r²SCAN predicts that CLiNaO3 in C2/m (remark: doubtful: it includes the strain energy of another functional's geometry) has an energy of mixing from Na2CO3 and Li2CO3 in the C2/m structure of 57.49 meV/atom.